transition-state theory on optB88-vdW//r2SCAN+rVV10 gives the reaction iPrOH → OiPr* + H* (by O-H scission, opening one of the surface's Si-O bonds; iPrOH = isopropanol) on SiOCH, modeled as methylated amorphous SiO2 with 2.8 Si-CH3 and 1.4 OH per nm² (1.45 nm² cell, gas at 10 Pa) (remark: r2SCAN+rVV10 missed its lab check on sticking probabilities; one patch of a glass that a learned potential made; the product can fall back, so it assumes a further step that takes 1 s; the slab may have a lower form; with estimated vibrations) a lg(r_net / s⁻¹) per site, competing pathways excluded, T = 150 °C of -11.5, a lg(r_net / s⁻¹) per site, competing pathways excluded, T = 250 °C of -12.0, a lg(r_net / s⁻¹) per site, competing pathways excluded, T = 350 °C of -12.4 and a lg(r_net / s⁻¹) per site, competing pathways excluded, T = 450 °C of -12.7.